* (010) beta-CaB4O7 surface: the study of adsorption in HSE06 (starting from r²SCAN's structures) ΔE_ad(H2O) − ΔE_ad(NH3) from hybrid DFT (HSE06) -0.06 eV